DFT results

crystal  space group  case  method  result
Sr2HfTiO6  P4/mbm  -  DFT (PBEsol)  heat of formation -3.39 eV/atom
Sr2FeO3F  P4/nmm  +1% biaxial strain in the (001) plane, other dimensions held  r2SCAN meta-GGA  maximum local spin moment 3.971 μB